[perturbation theory for the dielectric response (r2SCAN)] orthorhombic Rb2PtS2 (space group Immm, No. 71): electronic permittivity behind the polarons = 4.97
[r²SCAN] defect chalcopyrite CdGa2S4 (space group I-4): electronic permittivity behind the polarons = 5.36, static permittivity behind the polarons = 8.7, mean energy of the longitudinal polar phonons = 36 meV
[perturbation theory for the dielectric response (r2SCAN)] sulvanite Cu3NbSe4 (space group P-43m): electronic permittivity behind the polarons = 7.18
[perturbation theory for the dielectric response (r2SCAN)] RbLaSe4 (space group P4/nbm): electronic permittivity behind the polarons = 6.10
[perturbation theory for the dielectric response (r2SCAN)] orthorhombic K2TeOF4 (space group Cmcm, No. 63): electronic permittivity behind the polarons = 2.36
[perturbation theory for the dielectric response (r2SCAN)] Ca3PbS4 (space group Pmmm): electronic permittivity behind the polarons = 6.08